Computed values

Task: estimate the PET-OMat-S (machine-learned potential) result for KLaS2 [R-3m] (-3% uniaxial strain along [1-100]).
Answer: strain energy 5.372 meV per atom and uniaxial stress (+ tensile, − compressive) -1.906 GPa

Task: estimate the PBEsol result for Nb4N2PAs [P-6m2, #187].
Answer: softest optical mode frequency at q = 0 (negative if unstable) 99.62 1/cm, ρab (phonon-limited, 300 K) 38.97 μΩ cm, e-ph resistivity at 300 K (I ∥ c) 70.91 μΩ cm, λe-ph 1.004 and mean free path of electrons at 300 K 2.770 nm

Task: estimate the WC result for MgScCu3Ag [R3m, #160] (remark: doubtful: it includes the strain energy of another functional's geometry).
Answer: formation enthalpy -0.18 eV atom⁻¹

Q: What does HSE06 give for Ti3Pt4 [I4/mmm] (-0.8% uniaxial strain along [100])?
A: The calculated band gap is 0.00 eV.

Task: estimate the BEEF-vdW result for In3AlN4 [Pm].
Answer: volume per atom 14.7 Å^3/atom

Q: What does PBEsol give for orthorhombic silver aluminate (+3% [001] uniaxial strain) (remark: doubtful)?
A: The static dielectric constant κ is 10.2.

Q: What does PBEsol give for BaNi2Al2 [C2/m, #12]?
A: The formation enthalpy is -0.28 eV atom⁻¹.

Task: estimate the AM05 result for Mg2ZnC3N6 [C2/m, #12] (at 16 gigapascals).
Answer: calculated band gap 3.14 eV